First-principles data

When Cr₂Rh₃ in I4/mmm is calculated with DFT (PBEsol), the lowest optical phonon at the zone centre (negative if imaginary) is 113.4 cm⁻¹.

We ran PET-OMat-S (machine-learned potential) on Ag2SnSTe2 in Cmc21 and found that its lowest optical phonon at the zone centre (negative if imaginary) is 23.40 cm⁻¹.

When In₅NP₂Sb₂ in R3m is calculated with DFT (PBEsol), the lowest optical phonon at the zone centre (negative if imaginary) is 24.78 cm⁻¹.

We ran DFT (PBEsol) on Sn₃Te₂S₂ in C2/m and found that its lowest optical phonon at the zone centre (negative if imaginary) is 53.37 cm⁻¹.

We ran PET-OMat-S (machine-learned potential) on Cr2Ta2C3 in C2/m and found that its lowest optical phonon at the zone centre (negative if imaginary) is 133.0 cm⁻¹.

When TaMo₈ in I4/mmm is calculated with EAM (force field), the lowest optical phonon at the zone centre (negative if imaginary) is 112.5 cm⁻¹.

When CdGaNO in Pca21 is calculated with SevenNet-l3i5 (machine-learned potential), the lowest optical phonon at the zone centre (negative if imaginary) is 71.58 cm⁻¹.

We ran DFT (PBEsol) on Ba2GaAsP in Pmmn and found that its lowest optical phonon at the zone centre (negative if imaginary) is 46.57 cm⁻¹.

When Fe₃Co₃Ni in I4mm is calculated with EAM (force field), the lowest optical phonon at the zone centre (negative if imaginary) is 89.26 cm⁻¹.

We ran DFT (PBEsol) on Ta6CrRu in I4/mmm and found that its lowest optical phonon at the zone centre (negative if imaginary) is 113.0 cm⁻¹.

We ran MACE-MPA-0+D3(BJ) (machine-learned potential) on CuAlSeTe in Cc and found that its lowest optical phonon at the zone centre (negative if imaginary) is 53.93 cm⁻¹.

When Sc₃Ru₂Pt in P4/mmm is calculated with DFT (PBEsol), the lowest optical phonon at the zone centre (negative if imaginary) is 82.54 cm⁻¹.